AsBiCd₂Sb₂Sn₂ [No. 5] / PBEsol / volume per atom 33 Å³/atom
Pt3Ag2Cu [P-3m1], +2% uniaxial strain along [11-20] / LDA+SOC / mean density of states in a window of roughly ±0.2 eV centred on E_F 0.459 states/eV per atom
ordered InAs₀.₄Sb₀.₆ [No. 160], -0.75% (112̄0) biaxial strain / PET-OMAD-S (machine-learned potential) / softest optical mode frequency at q = 0 (negative if unstable) 25.74 cm-1
Au₂CdGeTe₄ [No. 121] / PBEsol / mean density of states in a window of roughly ±0.2 eV centred on E_F 0.148 states/eV per atom / VRH shear modulus G 14.79 GPa / E_Hill 40.54 GPa / elastic tensor component C11 65.28 GPa / elastic tensor component C12 46.72 GPa / elastic tensor component C13 46.72 GPa
PtS₃SeTi [No. 156], -0.8% (0001) biaxial strain / rVV10 / softest optical mode frequency at q = 0 (negative if unstable) 34.21 cm-1
ordered Cd₀.₄Hg₀.₄Zn₀.₂Se [No. 8], lattice fixed to that of Cd₂Hg₂ZnS₅ / rev-vdW-DF2 (remark: doubtful: the gap is so narrow that the bands may be crossed or inverted) / computed lowest direct band-gap energy E_dir 0.086 eV
Al₃Ga₂InP₆ [No. 115] / r2SCAN / reciprocal of the direction-averaged inverse hole effective mass 0.309 mₑ
Hf2TaWC4 [Cmmm] / HSE06 (remark: doubtful: it includes the strain energy of another functional's geometry) / heat of formation -0.7 eV/atom
AgCd₃Nb₃Ta₃ [No. 38] / optPBE-vdW / heat of formation 0.1 eV/atom
ordered ZrHfSi₀.₂₅Ge₀.₇₅ [No. 107] / PBEsol / volume per atom 19 Å³/atom
Au3AsTe4 [I-42m] / HSE12s / computed electronic band gap 0.0 eV
ordered W₀.₅Mo₀.₅Pt₂ [No. 123], under uniaxial strain of +2.4% in the [001] direction, other dimensions fixed / PBEsol (remark: without LO-TO splitting) / highest optical phonon frequency at Γ 224 cm-1
CuP₂Ti [No. 129] / MS-B86bl / volume per atom 14 Å³/atom
HgBe2ZnS2Se2 [Cmm2] / MACE-MPA-0 (machine-learned potential) / heat of formation -0.6 eV/atom
AlGa₂PTe₃ [No. 8] / HSE06 / volume per atom 28 Å³/atom
Hf₂Se₄TaTe₂ [No. 156] / LDA (remark: doubtful: it includes the strain energy of another functional's geometry) / heat of formation -1.0 eV/atom
AlNi₂Zr [No. 225] / HSE06 / computed electronic band gap 0.0 eV [measured: band gap = 0 eV (Heusler, a metal, no gap)]
LuNbO₄ (lutetium niobate) [No. 125] / r2SCAN+D3(BJ) / frequency of the highest optical mode at Γ in the computed cell 790.6 cm-1
Cd₂MgSn [No. 123] / HSE06 / volume per atom 23 Å³/atom
ordered ZnS₀.₇₅Te₀.₂₅ [No. 25] / r2SCAN+rVV10 / crystal density 4.627 g/cm3 / mean nearest-neighbour (NN) spacing 2.423 angstrom / cell length a 4.062 angstrom / cell length b 8.079 angstrom / cell length c 5.307 angstrom / average distance between S and its 4 nearest neighbours 2.398 angstrom
HfSi2GeO8 [Cmm2] / LDA / computed lowest direct band-gap energy E_dir 2.622 eV
Y₂C (diyttrium carbide) [No. 63] / AM05 (remark: doubtful: it includes the strain energy of another functional's geometry) / heat of formation -0.2 eV/atom
PbSeTe₄Zn₄ [No. 139] / r2SCAN / softest optical mode frequency at q = 0 (negative if unstable) -59.22 cm-1
O₃PtSr [No. 63] / HSE06 (remark: without LO-TO splitting) / highest optical phonon frequency at Γ 681 cm-1
LiBC (lithium borocarbide) [No. 187] / PET-OMat-S (machine-learned potential) / heat of formation -0.4 eV/atom
ordered Cd₀.₆Zn₀.₄S₀.₈Se₀.₂ [No. 160], uniaxial strain ∥ [112̄0]: -0.5% / HSE06 / cell length c 50.35 angstrom / crystal density 4.710 g/cm3 / mean nearest-neighbour (NN) spacing 2.449 angstrom / shortest Zn nearest-neighbour distance 2.339 angstrom / longest Zn bond length in the first coordination shell 2.443 angstrom / mean strain normal to the load axis 0.157 %
V2NbCN2 [Imm2] / r2SCAN / crystal density 6.299 g/cm3 / mean nearest-neighbour (NN) spacing 1.957 angstrom / cell length a 5.600 angstrom / cell length b 8.844 angstrom / cell length c 4.999 angstrom / average distance from the V site to the atoms in its nearest-neighbour shell 2.032 angstrom
ordered TaGe₀.₅Si₁.₅ [No. 38] / r2SCAN+rVV10 / mean density of states in a window of roughly ±0.2 eV centred on E_F 0.264 states/eV per atom
InN₆Y₅ [No. 10], (010) biaxial strain, ε_∥ = +2.4%, ε_⊥ = 0 / GW (G0W0@r2SCAN) / computed lowest direct band-gap energy E_dir 1.307 eV
CoMn7 [Fm-3m] / HSE12 (remark: doubtful) / softest optical mode frequency at q = 0 (negative if unstable) 64.39 cm-1
GeS₂Sr [No. 166] / PET-OMat-S (machine-learned potential) / softest optical mode frequency at q = 0 (negative if unstable) -40.54 cm-1
ScTlSe2 [P63/mmc], on the lattice of YTlSe2 / HSE06 / computed lowest direct band-gap energy E_dir 2.112 eV